Simulation summary

crystal & case & functional & remark & effective co-ordination number of cation layer 7, counting inwards from the face with positive bound polarisation charge & effective co-ordination number of cation layer 8, counting inwards from the face with positive bound polarisation charge \\
\hline
free-standing (011) slab of polar orthorhombic (Pca21) ZrO2 with 8 cation layers & 1 × (2 F in place of one O) on each side of the 38 Å² cell, polar c-axis, sides named by the as-cut polarization direction & r²SCAN+rVV10 & not checked against measurements; the film left that phase as it relaxed, and what it became depends on the search & 6.9 & 5.6 \\
free-standing (100) slab of polar orthorhombic (Pca21) Hf0.5Zr0.5O2 with 8 cation layers & polar axis along c, alternating Hf and Zr planes, 2 H2O adsorbed per 26 Å² surface cell on each side & r²SCAN+rVV10 & not checked against measurements & 6.7 & 6.5 \\
free-standing (011) slab of polar orthorhombic (Pca21) HfO2 with 8 cation layers & polarization along c, HCl adsorbed on both sides, 1 per side per 37 Å² surface cell & r²SCAN+rVV10 & not checked against measurements; it may have no barrier to the lower form; only metastable & 6.4 & 5.8 \\